First-principles data

| formula | case | theory | remark | result |
|---|---|---|---|---|
| aqueous cleavage of the Si-Si bond of SiF3-SiH2PH2 (a cluster model of phosphorus-doped silicon) by F⁻ | associative attack at 1 molar etchant, with 3 more water molecules included explicitly | PBE0-D3(BJ)/SMD//B3LYP-D4 | this method missed its lab check | free energy of intermediate 1 (adduct) at 25 °C with respect to the separated reactants -15.1 kJ mol⁻¹; G(TS2) − ΣG(isolated reactants) for the Si–O bond-forming step at 25 °C 3.8 kJ mol⁻¹; G(INT2, adduct) − G(separated reactants) at 25 °C 1.0 kJ mol⁻¹; Gibbs energy of the third transition state relative to the separated reactants (Si-Si breaks and 2 H transfers, 25 °C) 52.2 kJ/mol; G(product complex) − G(separated reactants) at 25 °C -112.3 kJ mol⁻¹ |
| HF2⁻-mediated W–O bond breaking with NH4⁺ participation in the WO3 model compound WO2(OH)-OWO2OH in water | 3 extra explicit H2O, [preassociated etchant] = 1 M, via initial coordination of the entering group to the metal | ωB97M-V/C-PCM//B3LYP-D4 | this method missed its lab check; includes the metal's uptake of water; the metal may hold too few waters; forms with a further bridge, which can be much lower, were left out | G_rel of the 1st intermediate (intact bond, new metal-bound group other than H2O, T = 25 °C, referenced to separated reactants) -117.7 kJ mol⁻¹; free energy of the W–F bond-forming/H-transfer transition state TS2 at 25 °C relative to the reactants at infinite separation -96.1 kJ mol⁻¹; Gibbs energy of the 2nd intermediate with respect to the infinitely separated reactants at 25 °C (bond retained, new group other than water coordinated to the metal) -154.7 kJ mol⁻¹; G(product complex) − G(separated reactants) at 25 °C -116.7 kJ mol⁻¹ |
| the aqueous cleavage of the Si-O bond of Si(OSiH3)(OH)F-OSiH3 (a cluster model of SiO2) by HF with H3PO4 | 3 further explicit waters, etchant at 1 mol/L, its parts already together, associative path | r2SCAN-D4/SMD//B3LYP-D4 | this method missed its lab check; a structure keeps a stray imaginary mode | free energy of intermediate 1 (adduct) at 25 °C with respect to the separated reactants 18.0 kJ mol⁻¹ |
| the aqueous cleavage of the Si-Si bond of SiF3-SiH2F (a cluster model of silicon) by F⁻ | 3 further explicit waters, etchant at 1 mol/L, associative path | PBE0-D3(BJ)/SMD//B3LYP-D4 | this method missed its lab check | free energy of intermediate 1 (adduct) at 25 °C with respect to the separated reactants -29.2 kJ mol⁻¹; G(TS2) − ΣG(isolated reactants) for the Si–O bond-forming step at 25 °C -13.8 kJ mol⁻¹; G(INT2, adduct) − G(separated reactants) at 25 °C -19.5 kJ mol⁻¹; Gibbs free energy change ΔG from the free reactants to the 3rd intermediate (bond broken, central atom bearing a new group) at 25 °C 16.0 kJ mol⁻¹; ΔG_TS4 relative to the sum of the isolated reactants (transfer of 2 H, T = 25 °C) 24.1 kJ mol⁻¹; G(product complex) − G(separated reactants) at 25 °C -132.4 kJ mol⁻¹ |
| the aqueous cleavage of the Y-O bond of YCl2(H2O)-OY(OH)2(H2O) (a cluster model of Y2O3) by H2O2 (keeping its O-O bond) | 3 further explicit waters, etchant at 1 mol/L, a path on which the metal first binds the new group | LC-ωPBE-D3(BJ)/SMD//B3LYP-D4 | this method missed its lab check; a structure keeps a stray imaginary mode; includes the metal's uptake of water; the metal may hold too few waters; forms with a further bridge, which can be much lower, were left out | G_rel of the 1st intermediate (intact bond, new metal-bound group other than H2O, T = 25 °C, referenced to separated reactants) -106.9 kJ mol⁻¹ |
| SiH2(OH)-SnH3 + H2O2 reaction in water (Si–Sn bond oxidation, cluster model of SiGeSn) | explicit solvation by 3 extra waters, 1 molar etchant, oxidation in more than one elementary step | ωB97M-V/C-PCM//B3LYP-D4 | this method missed its lab check | free energy of intermediate 1 (adduct) at 25 °C with respect to the separated reactants 85.2 kJ mol⁻¹; G(INT2, adduct) − G(separated reactants) at 25 °C 33.7 kJ mol⁻¹; Gibbs free energy of TS3 relative to separated reactants, Sn-O formation with Si-Sn and O-O cleavage and H transfer, at 25 °C 68.7 kJ mol⁻¹ |
| combined attack of HF and H3O⁺ on an In(OH)2(H2O)-OIn(OH)2(H2O) cluster representing In2O3 with In–O bond rupture in aqueous medium | 3 extra explicit H2O, [preassociated etchant] = 1 M, via initial coordination of the entering group to the metal | LC-ωPBE-D3(BJ)/SMD//B3LYP-D4 | this method missed its lab check; a structure keeps a stray imaginary mode; includes the metal's uptake of water; the metal may hold too few waters; forms with a further bridge, which can be much lower, were left out | G_rel of the 1st intermediate (intact bond, new metal-bound group other than H2O, T = 25 °C, referenced to separated reactants) -140.0 kJ mol⁻¹ |